DFT results

* potassium neodymium tungstate (KNdW2O8) in C2/m, neutral vacancy on the oxygen sublattice (V_O) (site 4 of 5), calculated in a cell of 24 atoms: PBEsol+SOC (remark: doubtful) total magnetic moment per cell 7.427 Bohr magnetons, largest atomic spin magnetic moment 2.994 Bohr magnetons, highest atom-resolved orbital moment mL in absolute value 2.046 Bohr magnetons
* Li3Ba2NbN4 in C2/c, neutral vacancy on the niobium sublattice (V_Nb), calculated in a cell of 60 atoms: r2SCAN meta-GGA (remark: doubtful: a label or description may not fit the structure that was computed) total magnetic moment per cell 5 Bohr magnetons, largest atomic spin magnetic moment 0.937 Bohr magnetons
* Ge5Si3 in Pm, manganese at the silicon position (Mn_Si) (site 2 of 3), 1 out of 24: r2SCAN meta-GGA (remark: doubtful: the moment doesn't fit the electron count, so bands are partly filled on this k-mesh) total magnetic moment per cell 3.5 Bohr magnetons, largest atomic spin magnetic moment 3.819 Bohr magnetons
* TlGaO2 in Ima2, Mg substituting for Tl, 1 in 8: r²SCAN+rVV10 total magnetic moment per cell 1 Bohr magnetons, largest atomic spin magnetic moment 0.089 Bohr magnetons
* cesium tetrachloroaluminate (CsAlCl4) in Pnma, neutral vacancy on the aluminum sublattice (V_Al), calculated in a cell of 24 atoms: r²SCAN+D3(BJ)-ATM total magnetic moment per cell 1 Bohr magnetons, largest atomic spin magnetic moment 0.449 Bohr magnetons
* NiSe2V2O10 in P-1, neutral native nickel interstitial (Ni_i), calculated in a cell of 30 atoms: r2SCAN meta-GGA total magnetic moment per cell 6 Bohr magnetons, largest atomic spin magnetic moment 1.662 Bohr magnetons
* thortveitite (scandium disilicate) in C2/m, palladium at the scandium position (Pd_Sc), 25% Pd substitution: PBEsol+SOC total magnetic moment per cell 0.997 Bohr magnetons, largest atomic spin magnetic moment 0.598 Bohr magnetons, highest atom-resolved orbital moment mL in absolute value 0.146 Bohr magnetons
* hexagonal WO3 in P6/mmm, Si substituting for O (site 1 of 2), 11.1% Si: optB86b-vdW (remark: doubtful: the moment doesn't fit the electron count, so bands are partly filled on this k-mesh) total magnetic moment per cell 0.640 Bohr magnetons, largest atomic spin magnetic moment 0.327 Bohr magnetons
* FeSi2 in Cmce, Be substituting for Si (site 1 of 2), 3.12% Be: DFT (PBEsol) (remark: doubtful) total magnetic moment per cell 0.068 Bohr magnetons
* Mo3VSe8 in P-6m2, neutral vacancy on the selenium sublattice (v_Se) (site 4 of 4), calculated in a cell of 36 atoms: HISS total magnetic moment per cell 3.02 Bohr magnetons, largest atomic spin magnetic moment 1.326 Bohr magnetons
* silver hexafluorotitanate (Ag2TiF6) in P-31m, manganese at the silver position (Mn_Ag), 1 out of 6: DFT (PBEsol) (remark: doubtful: the moment doesn't fit the electron count, so bands are partly filled on this k-mesh) total magnetic moment per cell 4.519 Bohr magnetons, largest atomic spin magnetic moment 4.184 Bohr magnetons
* wolframite-type nickel molybdate, hafnium at the nickel position (Hf_Ni), 1 out of 4: r2SCAN meta-GGA (remark: not the ground state) total magnetic moment per cell 4 Bohr magnetons, largest atomic spin magnetic moment 1.589 Bohr magnetons
* Ga3Al3B2P8 in R3m, selenium at the phosphorus position (Se_P) (site 1 of 8), 1 out of 24: DFT-LDA (remark: doubtful: the k-mesh, or the interpolation on it, may be too coarse) total magnetic moment per cell 0.244 Bohr magnetons, largest atomic spin magnetic moment 0.013 Bohr magnetons
* α-quartz SiO2 in P3221, Mg substituting for Si, 1 in 9: r2SCAN meta-GGA total magnetic moment per cell 2 Bohr magnetons, largest atomic spin magnetic moment 0.404 Bohr magnetons
* In2AlPSb2 in P3m1, mercury at the indium position (Hg_In) (site 3 of 4), 1 out of 16: r2SCAN meta-GGA (remark: doubtful: the moment doesn't fit the electron count, so bands are partly filled on this k-mesh) total magnetic moment per cell 0.615 Bohr magnetons, largest atomic spin magnetic moment 0.081 Bohr magnetons
* Rb2ZnAsH in P21/m, neutral vacancy on the rubidium sublattice (V_Rb) (17-fold site), calculated in a cell of 30 atoms: DFT-LDA total magnetic moment per cell 1 Bohr magnetons, largest atomic spin magnetic moment 0.081 Bohr magnetons
* fergusonite lutetium niobate in C2/c, sodium at the niobium position (Na_Nb), 1 out of 4: rev-vdW-DF2 total magnetic moment per cell 4 Bohr magnetons, largest atomic spin magnetic moment 0.627 Bohr magnetons
* SrV2O5 in P21/m, neutral vacancy on the vanadium sublattice (v_V), calculated in a cell of 32 atoms: r2SCAN meta-GGA (remark: doubtful: the run may have ended in a false, metastable or unconverged electronic or spin state) total magnetic moment per cell 3 Bohr magnetons, largest atomic spin magnetic moment 0.733 Bohr magnetons
* TeO2 in P212121, Ni substituting for Te, 25% Ni: PBEsol+SOC total magnetic moment per cell 1.996 Bohr magnetons, largest atomic spin magnetic moment 1.499 Bohr magnetons, highest atom-resolved orbital moment mL in absolute value 0.162 Bohr magnetons
* gupeiite (triiron silicide), indium at the silicon position (In_Si), 1 out of 8: DFT (PBEsol) (remark: doubtful) total magnetic moment per cell 39.87 Bohr magnetons
* Na2LiRhCl6 in R3, neutral native rhodium interstitial (Rh_i), calculated in a cell of 30 atoms: DFT (PBEsol) total magnetic moment per cell 1 Bohr magnetons, largest atomic spin magnetic moment 1.086 Bohr magnetons
* Tl2CrFeF6 in I4/mmm, neutral lithium in an interstitial position (Li_i), calculated in a cell of 30 atoms: MN15 total magnetic moment per cell 23 Bohr magnetons, largest atomic spin magnetic moment 3.759 Bohr magnetons
* sodium hexafluorobismuthate (NaBiF6) in R-3, neutral vacancy on the sodium sublattice (V_Na), calculated in a cell of 32 atoms: DSH total magnetic moment per cell 1 Bohr magnetons
* Hf3VO8 in C2/m, neutral O vacancy (site 1 of 3), 36-atom cell: TASK total magnetic moment per cell 5 Bohr magnetons, largest atomic spin magnetic moment 1.742 Bohr magnetons